We ran r2SCAN on CrCuSi₂Te₆ (space group R3) and found that its DOS near EF (about ±0.4 eV) is 0.457 states/eV per atom, its electron spin polarization in an energy window around EF is -0.11 % and its largest atomic spin magnetic moment is 3.219 μB. We ran AM05 on Pt₂PdAl (space group P4/mbm) and found that its DOS near EF (about ±0.4 eV) is 0.645 states/eV per atom. When Fe2InB2 (space group Cmmm) is calculated with PBEsol, the DOS near EF (about ±0.4 eV) is 0.473 states/eV per atom and the largest atomic spin magnetic moment is 1.048 μB. We ran r2SCAN on VMo2AlC2 (space group P63/mmc) (on the lattice of TiMo2AlC2) and found that its DOS near EF (about ±0.4 eV) is 0.623 states/eV per atom. We ran LDA on ordered Sc₃ZnAl₀.₅In₁.₅ (space group I4mm) and found that its DOS near EF (about ±0.4 eV) is 0.693 states/eV per atom. When Ti₄FeS₄ (space group I4/m) is calculated with PBEsol, the DOS near EF (about ±0.4 eV) is 0.525 states/eV per atom, the electron spin polarization in an energy window around EF is 1.82 %, the Voigt–Reuss–Hill shear modulus is 66.90 GPa, the E_Hill is 168.5 GPa, the c11 is 184.3 GPa and the c12 is 94.31 GPa. When AgPd3Al3 (space group Imm2) is calculated with r2SCAN, the DOS near EF (about ±0.4 eV) is 0.334 states/eV per atom, the maximum phonon frequency at Γ (simulation cell) is 326.8 1/cm and the ΔH_mix relative to Ag₄Al₃ (Immm) and Pd₄Al₃ (Immm) is -48.89 meV/atom. When PtTiNb2S8 (space group P3m1) is calculated with r2SCAN+D3(BJ)-ATM, the DOS near EF (about ±0.4 eV) is 0.364 states/eV per atom. We ran r2SCAN on Nb2Ta3V (space group R-3m) and found that its DOS near EF (about ±0.4 eV) is 1.164 states/eV per atom, its maximum phonon frequency at Γ (simulation cell) is 317.3 1/cm and its ΔH_mix relative to NbV₂ (Fd3̄m) and NbTa₂ (Fd3̄m) is 1.602 meV/atom. We ran optPBE-vdW on MgMnSn (space group P4/nmm) and found that its DOS near EF (about ±0.4 eV) is 0.594 states/eV per atom and its largest atomic spin magnetic moment is 3.163 μB. When L10 MnPt is calculated with PBEsol, the DOS near EF (about ±0.4 eV) is 0.631 states/eV per atom and the largest atomic spin magnetic moment is 3.499 μB. As measured, it has an ordered moment of 4.3 μB (for Mn, atomically ordered). We ran SG4 on Ba₂Zn₂SiPb (space group Amm2) and found that its DOS near EF (about ±0.4 eV) is 0.428 states/eV per atom. When La₂FeMo₃C₄ (space group C222) is calculated with r2SCAN, the DOS near EF (about ±0.4 eV) is 0.648 states/eV per atom and the maximum phonon frequency at Γ (simulation cell) is 524.8 1/cm. When Sr₂ZnCuO₄ (space group Amm2) is calculated with BLYP, the DOS near EF (about ±0.4 eV) is 0.559 states/eV per atom and the largest atomic spin magnetic moment is 0.000 μB. When V₅MoN₆ (space group P6̄2m) is calculated with r2SCAN, the DOS near EF (about ±0.4 eV) is 0.223 states/eV per atom. We ran BEEF-vdW on NbIr (space group P4/mmm) and found that its DOS near EF (about ±0.4 eV) is 0.866 states/eV per atom.